First-principles data

Task: estimate the r2SCANh result for ZrPdF6 (space group R-3).
Answer: formation energy -3.10 eV/atom

Task: estimate the HSE result for β-silver gallium oxide.
Answer: computed band gap 1.86 eV
When AgGaO2 (Pna21) is measured, the band gap is 2.18 eV (β, cristobalite structure).